First-principles data

- HfO9Pb3Ti2 in P4/mmm, no. 123: SevenNet-l3i5 (machine-learned potential) lowest optical phonon at the zone centre (negative if imaginary) -226.0 cm⁻¹
- Mo2Ru3 in R-3m, no. 166: revTPSS (remark: doubtful: it includes the strain energy of another functional's geometry) formation energy 0.18 eV per atom